transition-state theory on CCSD(T)//PBE0-D3(BJ) predicts that the gas-phase reaction GaH2(CF3) → GaH + CHF3 (remark: not checked against measurements) has a log10 of the high-pressure rate constant in s⁻¹ (200 °C) of -13.1, a log10 of the high-pressure rate constant in s⁻¹ (300 °C) of -8.4 and a log10 of the high-pressure rate constant in s⁻¹ (400 °C) of -5.1.